Simulation summary

[r2SCAN] NaRh₂Al in Fm3̄m: bulk modulus = 139 GPa